Computed values

r2SCAN+rVV10 run on CoC4N2H4Cl2 in Cmmm finished: electron band mass = 1.90 m_0
r2SCAN+U run on Ca3Ge3V2O12 in P-1 finished: cell volume per atom = 12 A^3/atom
r2SCAN + spin-orbit coupling run on Mg(N3)2·6H2O in Fmmm finished: VB spin splitting = 0.00 meV, valence-band spin-splitting constant = 0.00 eV Å, spin splitting of the conduction band = 0.00 meV, spin-splitting coefficient α for conduction electrons = 0.00 eV Å
HSE06 run on Ba3ZnTe2O9 in P-3m1, No. 164 finished: computed E_g = 0.0 eV